## triclinic Cd6S2Te3Se (P1), in the Hg6S2Te3Se lattice
r2SCAN meta-GGA results
remark: without LO-TO splitting
maximum zone-center phonon frequency (no LO-TO splitting): 256 cm-1

## monoclinic B8P5Sb3 (Pm)
DFT (PBEsol) results
remark: without LO-TO splitting
maximum zone-center phonon frequency (no LO-TO splitting): 812 cm-1

## rhombohedral Pb6SnSe7 (R-3m)
r2SCAN meta-GGA results
remark: without LO-TO splitting
maximum zone-center phonon frequency (no LO-TO splitting): 154 cm-1

## LuGaO3 (R-3c)
MACE-MPA-0+D3(BJ) (machine-learned potential) results
remark: without LO-TO splitting
maximum zone-center phonon frequency (no LO-TO splitting): 708 cm-1

## monoclinic Ag2CuAl (P2/m)
HSE06 hybrid DFT results
remark: without LO-TO splitting
maximum zone-center phonon frequency (no LO-TO splitting): 256 cm-1

## Al3PSb2 (I-4m2), +0.5% biaxial strain in the (110) plane
r2SCAN meta-GGA results
remark: without LO-TO splitting
maximum zone-center phonon frequency (no LO-TO splitting): 388 cm-1

## hexagonal TiWS2Te2 (P-6m2), +2% strain along [11-20], no Poisson relaxation
r2SCAN+rVV10 results
remark: without LO-TO splitting
maximum zone-center phonon frequency (no LO-TO splitting): 365 cm-1

## hexagonal CdHOBr (P63mc)
r2SCAN meta-GGA results
remark: without LO-TO splitting
maximum zone-center phonon frequency (no LO-TO splitting): 3712 cm-1

## tetragonal Ga2AlP3 (I-4m2), pressure: 1.5 GPa
r2SCAN meta-GGA results
remark: without LO-TO splitting
maximum zone-center phonon frequency (no LO-TO splitting): 462 cm-1

## 1T-TaTe2 (P-3m1)
r2SCAN+D3(BJ) results
remark: without LO-TO splitting
maximum zone-center phonon frequency (no LO-TO splitting): 220 cm-1

## Ga4PAs2Sb (I-4), -1% uniaxial strain along [110]
SevenNet-0 (machine-learned potential) results
remark: without LO-TO splitting
maximum zone-center phonon frequency (no LO-TO splitting): 304 cm-1

## NaCaAt3 (P63/mmc), at 3 GPa
DFT (PBEsol) results
remark: without LO-TO splitting
maximum zone-center phonon frequency (no LO-TO splitting): 277 cm-1